HSE06 predicts that GaBN2 (P3m1) has a calculated band gap Eg of 4.78 eV. r2SCAN+SOC predicts that Bi8 Ga3 In5 (C2/m, #12) has a calculated band gap Eg of 0.00 eV.